Calculated properties

Fe on Re's site at the I2 stacking fault on (0001) in Re in #194 was studied in r²SCAN (remark: this method missed its lab check), where its change in fault energy per 1% of sites, estimated for a dilute random solid solution equals -5.5 mJ/m².